Compound, Symmetry, Case, Method, Result
Pb2MgZnTe4, Pm, -, LDA, electron effective mass 0.49 m₀
Ca2HfTiO6, I4/m, -, GLLB-SC, computed min. direct gap 5.423 eV
Cr2NiAu, P4/mmm, -1.2% uniaxial strain along [110], r2SCAN, net magnetic moment μ 0.00 Bohr magnetons per atom
CdIn2GeBi4, I-42m, -, PBEsol, formation energy from the elements 0.11 eV/atom
Nb2Ag, Cmmm, -, PBEsol+DMFT, largest local d moment surviving at long times in the paramagnet 0.138 μB; largest instantaneous d-shell moment m_inst 1.758 μB; quasiparticle mass renormalisation 1.126
Hf2N, P42/mnm, -, N12-SX, electronic density of states near the Fermi level (within about 0.2 eV) 0.324 states/eV per atom
Mo4CoRh, F-43m, -, MS-B86bl, net magnetic moment μ 0.26 Bohr magnetons per atom
Pt3Ni3GeSi2, I-4m2, at 2 GPa, PBEsol, average volume per atom 14.1 Å3/atom